Simulation summary

| crystal | system | functional | remark | result |
|---|---|---|---|---|
| amorphous InGaZnO4 (cooled at 270 K/ps) | Zn atom (bonded to 3 O; to 4 O without the defect; 2.54 Å from the defect) at interstitial H (charge -1; as a hydroxyl; nearest metals Ga at 2.4 Å, In at 2.5 Å, Zn at 2.5 Å, In at 2.8 Å and In at 2.8 Å) | DFT-r2SCAN | such values missed their lab check; a learned potential made the glass; metals trap two of the electrons, and in HSE06 such forms are almost never as stable as charge +1; includes a lasting rearrangement of the glass | ⁶⁷Zn quadrupole coupling constant (C_Q) 11.5 MHz; asymmetry parameter η of the electric field gradient tensor 0.87 |
| amorphous In-Ga-Zn oxide (In:Ga:Zn = 3:1:2) | Zn atom (bonded to 4 O; 2.07 Å from the defect) at an O vacancy (charge 0; the missing O was bonded to 1 In, 2 Ga and 1 Zn; nearest metals In at 1.7 Å, Ga at 2.0 Å, Zn at 2.1 Å, Ga at 2.2 Å and In at 3.7 Å) | LAK on r²SCAN geometries | such values missed their lab check; a learned potential made the glass; it may ionize in a larger cell | ⁶⁷Zn quadrupole coupling constant (C_Q) -26.4 MHz |
| amorphous In-Ga-Zn oxide (In:Ga:Zn = 5:1:6) | Zn atom (bonded to 4 O; 2.40 Å from the defect) at an O vacancy (charge 0; the missing O was bonded to 2 In and 2 Zn; nearest metals Zn at 1.7 Å, In at 1.8 Å, In at 2.0 Å, Zn at 2.4 Å and Zn at 3.1 Å) | HSE06 on r²SCAN geometries | such values missed their lab check; a learned potential made the glass | ⁶⁷Zn quadrupole coupling constant (C_Q) 44.5 MHz |
| amorphous In-Ga-Zn oxide (In:Ga:Zn = 1:3:6) | Zn atom (bonded to 4 O at 1.91 to 2.12 Å), defect-free, quenched sample 1 | DFT-r2SCAN | such values missed their lab check; a learned potential made the glass | ⁶⁷Zn quadrupole coupling constant (C_Q) 21.8 MHz; asymmetry parameter η of the electric field gradient tensor 0.73 |
| amorphous phase of In-Ga-Zn-O with 2:1:3 cation stoichiometry | Zn atom (bonded to 4 O at 1.96 to 2.01 Å), defect-free, quenched sample 1 | LAK on r²SCAN geometries | such values missed their lab check; a learned potential made the glass | ⁶⁷Zn quadrupole coupling constant (C_Q) -10.7 MHz |
| amorphous Ga-Zn-O with Ga:Zn = 1:2 | Zn atom (bonded to 5 O; 3.98 Å from the defect) at an O vacancy holding one H (charge -1; as H on metal; the missing O was bonded to 2 Ga and 1 Zn; nearest metals Zn at 1.6 Å, Ga at 1.8 Å, Zn at 3.0 Å, Ga at 3.2 Å and Zn at 3.3 Å) | LAK on r²SCAN geometries | such values missed their lab check; a learned potential made the glass; metals trap two of the electrons, and in HSE06 such forms are almost never as stable as charge +1 | ⁶⁷Zn quadrupole coupling constant (C_Q) 17.0 MHz |
| amorphous In-Zn oxide (In:Zn = 1:3) | Zn atom (neighbours O at 1.85, 1.90 and 1.91 Å; nearest metal Zn at 3.04 Å; 2.46 Å from the defect) at an O vacancy (charge +2; the missing O was bonded to 2 In and 2 Zn; nearest metals In at 2.2 Å, Zn at 2.5 Å, Zn at 2.5 Å, In at 2.7 Å and In at 3.2 Å) | HSE06 on r²SCAN geometries | such values missed their lab check; a learned potential made the glass | ⁶⁷Zn quadrupole coupling constant (C_Q) 57.4 MHz; asymmetry parameter η of the electric field gradient tensor 0.20 |
| amorphous phase of In-Ga-Zn-O with 1:1:2 cation stoichiometry | Zn atom (bonded to 4 O; 2.96 Å from the defect) at interstitial H (charge -1; as a hydroxyl; nearest metals Ga at 2.4 Å, In at 2.7 Å, In at 2.8 Å, Zn at 3.0 Å and In at 3.0 Å) | LAK on r²SCAN geometries | such values missed their lab check; a learned potential made the glass; it may ionize in a larger cell; metals trap two of the electrons, and in HSE06 such forms are almost never as stable as charge +1; includes a lasting rearrangement of the glass | ⁶⁷Zn quadrupole coupling constant (C_Q) -28.6 MHz |
| amorphous In-Zn oxide (In:Zn = 2:1) | Zn atom (bonded to 4 O; 4.00 Å from the defect) at an O vacancy (charge +2; the missing O was bonded to 3 In and 1 Zn; nearest metals Zn at 1.9 Å, In at 2.3 Å, In at 2.6 Å, In at 2.7 Å and In at 3.2 Å) | DFT-r2SCAN | such values missed their lab check; a learned potential made the glass | ⁶⁷Zn quadrupole coupling constant (C_Q) 29.8 MHz; asymmetry parameter η of the electric field gradient tensor 0.35 |
| amorphous phase of In-Ga-Zn-O with 1:2:1 cation stoichiometry | Zn atom (bonded to 4 O at 1.90 to 2.02 Å), defect-free, quenched sample 4 | LAK on r²SCAN geometries | such values missed their lab check; a learned potential made the glass | ⁶⁷Zn quadrupole coupling constant (C_Q) 19.6 MHz |
| amorphous Ga-Zn-O with Ga:Zn = 1:5 | Zn atom (bonded to 5 O; 3.62 Å from the defect) at an O vacancy holding one H (charge -1; as H on metal; the missing O was bonded to 4 Zn; nearest metals Zn at 1.7 Å, Zn at 2.1 Å, Zn at 2.2 Å, Zn at 2.7 Å and Ga at 3.1 Å) | LAK on r²SCAN geometries | such values missed their lab check; a learned potential made the glass; it may ionize in a larger cell; metals trap two of the electrons, and in HSE06 such forms are almost never as stable as charge +1; the sign means little, as η is near 1 | ⁶⁷Zn quadrupole coupling constant (C_Q) 21.5 MHz |
| amorphous phase of In-Ga-Zn-O with 4:2:3 cation stoichiometry | Zn atom (bonded to 5 O at 1.94 to 2.17 Å), defect-free, quenched sample 5 | LAK on r²SCAN geometries | such values missed their lab check; a learned potential made the glass | ⁶⁷Zn quadrupole coupling constant (C_Q) -9.6 MHz |
| amorphous In-Zn-O with In:Zn = 1:5 | Zn atom (bonded to 4 O at 1.91 to 2.12 Å), defect-free, quenched sample 2 | LAK on r²SCAN geometries | such values missed their lab check; a learned potential made the glass | ⁶⁷Zn quadrupole coupling constant (C_Q) 26.6 MHz |
| amorphous Ga-Zn oxide (Ga:Zn = 1:1) | Zn atom (bonded to 4 O at 1.88 to 2.08 Å), defect-free, quenched sample 1 | HSE06 on r²SCAN geometries | such values missed their lab check; a learned potential made the glass | ⁶⁷Zn quadrupole coupling constant (C_Q) 37.7 MHz |
| amorphous phase of In-Ga-Zn-O with 2:2:1 cation stoichiometry | Zn atom (bonded to 4 O; 3.65 Å from the defect) at interstitial H (charge -1; as H on metal; nearest metals Zn at 1.6 Å, In at 2.1 Å, Ga at 2.7 Å, In at 2.8 Å and In at 3.3 Å) | LAK on r²SCAN geometries | such values missed their lab check; a learned potential made the glass; usually not the lowest form at this charge; includes a lasting rearrangement of the glass | ⁶⁷Zn quadrupole coupling constant (C_Q) -16.2 MHz |
| amorphous In-Zn-O with In:Zn = 1:1 | Zn atom (bonded to 4 O; 3.38 Å from the defect) at an O vacancy (charge +2; the missing O was bonded to 1 In and 3 Zn; nearest metals Zn at 2.0 Å, Zn at 2.2 Å, Zn at 2.5 Å, In at 2.6 Å and Zn at 3.4 Å) | DFT-r2SCAN | such values missed their lab check; a learned potential made the glass | ⁶⁷Zn quadrupole coupling constant (C_Q) -27.6 MHz; asymmetry parameter η of the electric field gradient tensor 0.56 |